DFT results

compound; case; functional; remark; result
c-boron nitride; N-on-B antisite defect (NB), charge -1, spin 1/2, about Cs symmetry, nucleus: N with 3 B at 1.48 to 1.51 Å, with the most spin; hybrid DFT (HSE06); -; p-orbital spin population in the atom's PAW sphere 0.299 electrons
monoclinic HfO2(010) between TiN(001) electrodes; "Hf atom (bonded to 6 O at 2.04 to 2.37 Å and 1 N at 2.63 Å; 2.3 Å from the defect's centre; 2.7 Å into the monoclinic HfO2(010) from the electrode's outer plane) at an O vacancy (2.2 Å into the monoclinic HfO2(010) from the electrode's outer plane) in a stack"; PBEsol ΔSCF on r2SCAN geometries; "atoms' shifts narrowly missed their lab check; one small model of the interface; the stack has a lower, rebuilt form; without the defect, a final state screened by an electron from the metal, up to 1 eV under the poorly screened one; a final state screened by an electron from the metal, up to 1 eV under the poorly screened one; the frozen core made Hf's shifts 21% too large in test molecules"; "Hf 4f core-level shift relative to the same atom in the defect-free structure -0.39 eV; initial-state contribution to the Hf 4f core-level shift relative to the same atom without the defect -0.12 eV; final-state term of ΔEB(Hf 4f) relative to the same atom in the defect-free model -0.27 eV"
O vacancy with added H and F near the interface of SiO2 on Si0.75Ge0.25(001) strained to Si; Si0.75Ge0.25 side of interface 1, d = 0.3 Å; DFT (r2SCAN); "one site in one model; shallow levels aren't counted"; stable charge from the valence band maximum to the conduction band minimum of Si0.75Ge0.25 0.00 e
amorphous gallium zinc oxide with an atomic Ga:Zn ratio of 2:1; "Zn atom (neighbours O at 1.91, 1.94, 1.98 and 2.15 Å; nearest metal Zn at 2.89 Å; 2.56 Å from the defect) at interstitial H (charge +1; as a hydroxyl; nearest metals Ga at 2.3 Å, Zn at 2.6 Å, Zn at 2.6 Å, Ga at 3.1 Å and Zn at 3.1 Å)"; HSE06 ΔSCF on r2SCAN geometries; "not checked against measurements; a learned potential made the glass; without the cell's charged background, about 0.2 eV higher per unit of positive charge"; ΔBE(Zn 2p) relative to the Zn mean in the defect-free film 0.19 eV
the first transition state in the aqueous cleavage of the Si-N bond of SiCl(OH)2-NHSiH3 (a cluster model of nitride with leftover Cl) by HF2⁻; "3 further explicit waters, etchant at 1 mol/L, associative path; at this point: Si-F forms"; B3LYP-D4/C-PCM; -; "d(Si–N) for the bond to the leaving group 1.823 Å; imaginary frequency (absolute value) 197 cm⁻¹; r(Si–F, forming) 2.353 Å; ∠(forming bond, bond to LG) 76 deg"
GaP (space group F-43m) doped with 3.9×10²⁰ cm⁻³ Be occupying 1.56% of the Ga sublattice; neutral dopants in a periodic supercell, undoped r2SCAN lattice parameters, without SOC; LAK on r2SCAN geometries; not checked against measurements; "energy difference between the valence band edge and the Fermi level (Ev − EF) 0.130 eV; depth of EF below the CB edge 2.374 eV"
tetragonal strontium titanate; substitutional Ru on the Ti site (RuTi), charge 0, spin 1, about C1 symmetry, nucleus: Ti with 6 O at 1.87 to 2.04 Å, 3.92 Å from the atom with the most spin; PBEsol on HSE06 geometries; some of the distortion may be the host's own; spin density integrated over the atom's Voronoi cell 0.018 electrons
amorphous gallium zinc oxide with an atomic Ga:Zn ratio of 1:5; "Zn atom (bonded to 4 O; 3.06 Å from the defect) at interstitial H (charge -1; as a hydroxyl; nearest metals Zn at 2.5 Å, Zn at 2.6 Å, Zn at 2.7 Å, Zn at 2.8 Å and Zn at 2.9 Å)"; DFT (r2SCAN); "such values missed their lab check; a learned potential made the glass; metals trap two of the electrons, and in HSE06 such forms are almost never as stable as charge +1; includes a lasting rearrangement of the glass"; "nuclear quadrupole coupling constant C_Q of ⁶⁷Zn 33.0 MHz; quadrupolar asymmetry parameter ηQ 0.21"
Ir(111)-(2×2)-O (θ = 1/4, fcc sites); "C atom (bonded to H, 2 C and Ir; C-C 1.45 to 1.53 Å, C-Ir 2.17 Å) of intact adsorbed (1,3-cyclohexadiene)(methylcyclopentadienyl)iridium, adsorption density 0.98 nm⁻²"; r2SCAN+rVV10; "partly dissociated, with a bond stretched by over 18%; a bond of the surface opens"; "d_C-H 1.08 Å; height h above the top non-H atom of the adsorbate-free slab 2.4 Å"
amorphous gallium zinc oxide with an atomic Ga:Zn ratio of 1:2; O atom (bonded to 4 Zn at 1.89 to 2.12 Å), quenched, defect-free, sample ID 4; r2SCAN with semicore states; "such values missed their lab check; a learned potential made the glass; the sign means little, as η is near 1"; nuclear quadrupole coupling constant C_Q of ¹⁷O 2.16 MHz
bare C54-phase TiSi2(001); Si atom (bonded to 4 O, and to Si of the surface) of intact adsorbed Si(OEt)4, adsorption density 0.64 nm⁻²; RPBE ΔSCF on r2SCAN+rVV10 geometries; "its lab check passed, but had no case like this; the thin slab distorts; the surface is metastable, as it has a lower form"; "Si 2p3/2 binding energy (referenced to the Fermi level, calibrated to one measured line) 101.56 eV; XPS chemical shift of Si 2p3/2 from the substrate component 2.48 eV"
amorphous indium gallium oxide with an atomic In:Ga ratio of 2:1; "O atom (bonded to 2 In and 2 Ga; 2.93 Å from the defect) at an O vacancy holding one H (charge +1; as H on metal; the missing O was bonded to 4 In; nearest metals In at 2.2 Å, In at 2.2 Å, In at 2.5 Å, In at 2.6 Å and Ga at 3.6 Å)"; LAK on r2SCAN geometries; "such values missed their lab check; a learned potential made the glass"; nuclear quadrupole coupling constant C_Q of ¹⁷O 3.09 MHz